DFT results

Zr5TaGe4 in P4/m, neutral Zr vacancy (4-fold site), 30-atom cell | HSE06 hybrid DFT | DOS within ~0.4 eV of EF 0.444 states/eV per atom
MnPdP in P-62m | HSE06 hybrid DFT | DOS within ~0.4 eV of EF 0.332 states/eV per atom | degree of spin polarisation around EF -4.91 % | maximum local spin moment 3.361 μB
A15 V3Si in Pm-3n | rev-vdW-DF2 | DOS within ~0.4 eV of EF 1.281 states/eV per atom
GaCuPd₂Sc₄ in R3̄m, No. 166, neutral Cu-on-Ga antisite defect, 32-atom simulation cell | DFT-LDA | DOS within ~0.4 eV of EF 0.751 states/eV per atom
BiSn₄In₁₀ in I4/m, No. 87 | HSE06 hybrid DFT | DOS within ~0.4 eV of EF 0.369 states/eV per atom
Zn₃Ti₃N in Fd3̄m, No. 227, Mn-for-Zn substitution (12-fold site), on 1 of 12 sublattice sites | r2SCAN meta-GGA | DOS within ~0.4 eV of EF 0.584 states/eV per atom | degree of spin polarisation around EF 3.14 % | net spin magnetization integrated over the cell 3.72 μB | maximum local spin moment 3.427 μB
MgV6P4 in P-6m2, Sb substituting for P (6-fold site), 1 in 12 | AM05 | DOS within ~0.4 eV of EF 0.840 states/eV per atom
Pt3NiCuAl3 in R3, Pd substituting for Ni, 1 in 4 | HSE06 hybrid DFT | DOS within ~0.4 eV of EF 0.332 states/eV per atom
ZrHfSeTe₃ in Cm, No. 8, I-for-Te substitution (site 2 of 3), on 1 of 18 sublattice sites | HSEsol | DOS within ~0.4 eV of EF 0.217 states/eV per atom
CaTa2Ru3 in P4/mmm | AM05 | DOS within ~0.4 eV of EF 0.561 states/eV per atom
Ca4Zn2Al in R-3m, Ge substituting for Al, 1 in 4 | DFT (PBEsol) | DOS within ~0.4 eV of EF 0.682 states/eV per atom
CrFeRh14 in P4/mmm, neutral Fe-on-Rh antisite (site 2 of 5), 32-atom cell | r2SCAN+rVV10 | DOS within ~0.4 eV of EF 1.121 states/eV per atom | degree of spin polarisation around EF 12.88 % | net spin magnetization integrated over the cell 13.66 μB | maximum local spin moment 3.432 μB
RhZnCuO₄ in Imma, No. 74, neutral Zn-on-Rh antisite defect, 28-atom simulation cell | r2SCAN meta-GGA | DOS within ~0.4 eV of EF 0.628 states/eV per atom
Al₃AuNi₄ in P4/mmm, No. 123, In-for-Al substitution (site 1 of 3), on 1 of 12 sublattice sites | HSE06 hybrid DFT | DOS within ~0.4 eV of EF 0.363 states/eV per atom
Ti₄BN₂ in Cmcm, No. 63 | DFT (PBEsol) | DOS within ~0.4 eV of EF 0.480 states/eV per atom
ZrTa5Mo6 in C2/m, neutral Ta-on-Mo antisite (14-fold site), 24-atom cell | DFT (PBEsol) (remark: doubtful: it relaxed to a cell whose proportions differ from the given one's by over 8%) | DOS within ~0.4 eV of EF 0.909 states/eV per atom
MnPdNiGa in I-4m2 | r2SCAN+rVV10 | DOS within ~0.4 eV of EF 0.376 states/eV per atom | degree of spin polarisation around EF -3.05 % | maximum local spin moment 3.905 μB
ZrTiSn in P4/nmm | OFR2 | DOS within ~0.4 eV of EF 0.933 states/eV per atom
Ag2GaAl4 in R-3m, Cd substituting for Ag, 1 in 8 | HSE06 hybrid DFT | DOS within ~0.4 eV of EF 0.285 states/eV per atom
Mo₂W₄NbTa in P4̄m2, No. 115, Zr-for-W substitution (site 1 of 3), with 6.25% zirconium | v2-sregTM | DOS within ~0.4 eV of EF 0.500 states/eV per atom
AlNbZrC in P6₃mc, No. 186, In-for-Al substitution, on 1 of 8 sublattice sites | r2SCAN meta-GGA | DOS within ~0.4 eV of EF 0.337 states/eV per atom
AgLa₃N in Cmcm, No. 63, neutral native N interstitial, 30-atom simulation cell | vdW-DF2 | DOS within ~0.4 eV of EF 0.913 states/eV per atom
Al₃MgSr in I4̄m2, No. 119, neutral native Al interstitial, 45-atom simulation cell | r2SCAN meta-GGA | DOS within ~0.4 eV of EF 0.294 states/eV per atom
Heusler MnFe2Al in Fm-3m, Hg substituting for Al, 1 in 8 | HSE06 hybrid DFT (remark: not the ground state) | DOS within ~0.4 eV of EF 0.434 states/eV per atom | degree of spin polarisation around EF -41.20 % | net spin magnetization integrated over the cell 66.79 μB | maximum local spin moment 3.213 μB
Al₂AgV in P4/mmm, No. 123 | DFT (PBEsol) | DOS within ~0.4 eV of EF 0.503 states/eV per atom
FeMg₂O₄ in Fddd, No. 70, neutral native O interstitial, 28-atom simulation cell | r2SCAN meta-GGA | DOS within ~0.4 eV of EF 0.319 states/eV per atom | degree of spin polarisation around EF 99.77 % | net spin magnetization integrated over the cell 16 μB | maximum local spin moment 3.491 μB
In₂AlPt₂ in Cm, No. 8 | mTASK | DOS within ~0.4 eV of EF 0.185 states/eV per atom
CaPd3Bi in Imma, neutral Pd-on-Bi antisite, 30-atom cell | HSEsol | DOS within ~0.4 eV of EF 0.343 states/eV per atom
Ga₂Zr₂La in I4/mmm, No. 139, neutral Ga-on-La antisite defect, 25-atom simulation cell | r2SCAN+SOC | DOS within ~0.4 eV of EF 1.036 states/eV per atom
ε-TiO, Nb-for-Ti substitution (3-fold site), on 1 of 18 sublattice sites | r2SCAN+SOC (remark: doubtful: the average over energy may be far from the value at the Fermi level itself, and can even change the other way) | DOS within ~0.4 eV of EF 0.357 states/eV per atom
AgMgBa in P4/nmm, No. 129, neutral missing Ag atom, 24-atom simulation cell | DFT (PBEsol) | DOS within ~0.4 eV of EF 0.792 states/eV per atom
Zr2VS4Te2 in Cm, neutral H interstitial, 27-atom cell | r2SCAN+D3(BJ) | DOS within ~0.4 eV of EF 0.268 states/eV per atom | degree of spin polarisation around EF 57.46 % | net spin magnetization integrated over the cell 4.94 μB | maximum local spin moment 1.715 μB